HSE06 run on orthorhombic Ag₃Pd in Pmmn, neutral point defect Ag_Pd, Pd-rich environment, 32 atoms per supercell (remark: doubtful: it includes the strain energy of another functional's geometry) finished: E_form = 0.6 eV
TM run on ordered GaTe₀.₅S₀.₅, 2D sheet (remark: doubtful) finished: electron affinity = 3.7 eV
HSE06 run on monoclinic AuLiS₂ (110) surface in C2/m, film 12.6 angstroms in thickness finished: surface energy per unit area = 0.5 J m-2
PBEsol run on chalcopyrite copper aluminum disulfide, point defect Hg_Cu, 10% Hg substitution finished: total spin moment ms of the cell = 0.926 Bohr magnetons, largest local magnetic moment (spin contribution) = 0.222 Bohr magnetons
r²SCAN run on monoclinic Al₄AuPdY₂ in Pm finished: lattice parameter a = 4.358 Å, lattice constant b = 6.833 Å, lattice parameter c = 5.572 Å, ρ_calc = 6.404 g/cm^3, avg. NN distance rNN = 2.683 Å, average distance from Pd to its 9 nearest neighbors = 2.768 Å
r2SCAN-L run on cubic Pd₁₃Te₃ in Fd3̄m, point defect Se_Te (site 1 of 2), on 1 of 6 sublattice sites (remark: doubtful: it includes the strain energy of another functional's geometry) finished: substitution energy = 0.4 eV
LDA run on tetragonal GeP₄SiZn₂ in I4̄ finished: formation energy from the elements = -0.3 eV per atom
HSE06 run on monoclinic BeSb₂ in C2/c, point defect As_Sb (site 2 of 5), on 1 of 32 sublattice sites finished: calculated maximum gap around the Fermi energy = 0.685 eV, calculated gap between the highest occupied and lowest unoccupied levels = 0.685 eV
r²SCAN run on monoclinic CHf₅N₄ (100) surface in C2/m, film 18.5 angstroms in thickness finished: density of states N(E) averaged over approximately EF ± 0.2 eV = 0.266 states/eV per atom
PBEsol run on orthorhombic strontium yttrium oxide (SrY₂O₄) in Cmcm, point defect Na_Sr, on 1 of 4 sublattice sites finished: total spin moment ms of the cell = 0.998 Bohr magnetons, largest local magnetic moment (spin contribution) = 0.111 Bohr magnetons
r²SCAN run on FeRh2Al8 in Immm, (001) surface, 10.7 Å film (remark: not the ground state) finished: avg. NN distance rNN = 2.486 Å, vertical distance between the film's topmost and bottommost nuclei = 9.352 Å, smallest interatomic separation = 2.402 Å
r²SCAN run on Y2NiCuC in P4/mmm finished: density of states N(E) averaged over approximately EF ± 0.4 eV = 0.596 states/eV per atom
r²SCAN run on tetragonal GaMg₄Sn₅ (110) surface in P4/mmm, film 7.1 angstroms in thickness finished: avg. NN distance rNN = 3.116 Å, vertical distance between the film's topmost and bottommost nuclei = 4.857 Å, smallest interatomic separation = 3.069 Å
HSE06 run on hexagonal Hf₅In₃ in P6₃/mcm, neutral point defect V_In, In-rich environment, 32 atoms per supercell (remark: doubtful: it includes the strain energy of another functional's geometry) finished: E_form = 3.2 eV
r²SCAN run on rhombohedral CdSe₄TeZn₄ (112̄0) surface in R3m, film 4.1 angstroms in thickness finished: electron affinity = 3.2 eV
r2SCAN-L run on WPt8 in I4/mmm finished: density of states N(E) averaged over approximately EF ± 0.2 eV = 0.904 states/eV per atom
EAM (force field) run on Ta4WMo in P4/mmm finished: modulus of rigidity (Hill average) = 83.91 GPa, Young's modulus (Voigt–Reuss–Hill average) = 222.7 GPa, second-order elastic constant C11 = 295.3 GPa, second-order elastic constant C12 = 172.5 GPa, second-order elastic constant C13 = 171.2 GPa, second-order elastic constant C33 = 311.3 GPa
HLE16 run on monoclinic barium orthosilicate (Ba₂SiO₄) in P2₁/m, (010) surface plane, film 14.2 angstroms in thickness finished: calculated min. direct gap = 4.651 eV
B3PW91 run on monoclinic BaCoO₈SSe in Cm (remark: doubtful: it includes the strain energy of another functional's geometry) finished: mixing energy relative to BaCoS₂O₈ and BaCoSe₂O₈ in the C2/m structure = 5.287 meV/atom
PBEsol+D3(BJ) run on monoclinic BaFSbSe₂ in P2₁/c, 2D sheet, thickness of 2 layers finished: calculated E_gap = 1.2 eV
r²SCAN run on rhombohedral KO₈S₂V in R3̄ finished: lattice parameter a = 4.803 Å, lattice parameter c = 23.69 Å; vs expt.: a = 4.781, c = 23.545 Å (single crystal, 143 K)
r2SCAN+rVV10 run on tetragonal CrF₅Rb₂ in P4/mmm, neutral point defect V_F (5-fold site), 32-atom supercell, referenced to the pure elements finished: E_form = 5.4 eV
HISS run on TaSn3S2Se6 in P3m1 finished: density of states N(E) averaged over approximately EF ± 0.4 eV = 0.167 states/eV per atom
PBEsol run on orthorhombic CdCu₂S₂SiTe₂ in Fmm2 finished: polycrystalline transverse sound velocity = 2.119 km/s, Debye characteristic temperature from elastic data = 250.1 K
HSE06 run on tetragonal Ba₅Ga₂In in I4/mcm, neutral point defect Ga_In, 32-site supercell finished: density of states N(E) averaged over approximately EF ± 0.4 eV = 0.861 states/eV per atom
TM run on hexagonal KO₂Y (112̄0) surface in P6₃/mmc, film 5.1 angstroms in thickness finished: IP = 3.0 eV
HSE06 run on monoclinic F₅PdSr in C2/c, point defect Au_Pd, 25% Au substitution (remark: doubtful: a missing or small moment may come from starting with too little spin, or none) finished: total spin moment ms of the cell = 1 Bohr magnetons, largest local magnetic moment (spin contribution) = 0.620 Bohr magnetons
HISS run on tetragonal AgLuTe₂ in P4̄2₁m finished: calculated min. direct gap = 1.683 eV
TM run on tetragonal N₂VZr in I4₁/amd, point defect Co_V, on 1 of 8 sublattice sites (remark: not the ground state; doubtful: it includes the strain energy of another functional's geometry) finished: substitution energy = 2.0 eV
r²SCAN run on monoclinic B₈Cr₄Nb₃Ta in Cm finished: density of states N(E) averaged over approximately EF ± 0.4 eV = 0.479 states/eV per atom, mixing energy relative to NbCrB₂ and TaCrB₂ in the Amm2 structure = -0.307 meV/atom
r²SCAN run on rhombohedral barium bismuthate, point defect Ag_Bi (site 1 of 2), 25% Ag substitution finished: calculated gap between the highest occupied and lowest unoccupied levels = 0.000 eV
HSE06 run on monoclinic HfSi₆TiV₈ in C2, neutral point defect Vac_Si (10-fold site), 32-site supercell finished: density of states N(E) averaged over approximately EF ± 0.4 eV = 0.534 states/eV per atom